{"formula": "intermetallic Mg2PdAl", "sg": "F-43m", "xc": "DFT-r2SCAN", "density of states within about 0.2 eV of the Fermi level [states/eV per atom]": 0.238, "mean Fermi velocity [10⁵ m/s]": 10.80}
{"formula": "Pb2ZrNbO6 (lead zirconium niobium oxide)", "sg": "P4/mmm", "case": "at a pressure of 8 GPa", "xc": "DFT-r2SCAN", "density of states within about 0.2 eV of the Fermi level [states/eV per atom]": 0.422}
{"formula": "NaCl-type barium monoselenide", "xc": "DFT-r2SCAN", "shear modulus (Hill average) [GPa]": 22.97, "Young's modulus (Hill average) [GPa]": 57.46, "elastic constant C11 [GPa]": 87.99, "elastic constant C12 [GPa]": 13.56, "elastic constant C44 [GPa]": 16.46}
{"formula": "Sn2Se3S", "case": "nanosheet", "xc": "DFT-PBE", "lattice constant a [Å]": 7.638, "mean distance to the nearest neighbour [Å]": 2.684, "height between the outermost atoms [Å]": 3.221}